reaction Al(N(CH3)2)2(hfac)* → Al(N(CH3)2)2* + hfac* on Al/Cu-terminated η2-CuAl(001) (axes b < c < a), hfac: hexafluoroacetylacetonate by rev-vdW-DF2 (remark: the barrier may be too low, as DFT didn't follow the whole path) => aluminum-oxygen distance in the activated complex (bond being broken) 2.69 angstrom, imaginary frequency of the transition state (magnitude, rigid slab) 50 cm^-1, transition-state net Bader charge of the adsorbate -2.22 e, E_ZPE(TS) − E_ZPE(IS) -0.02 eV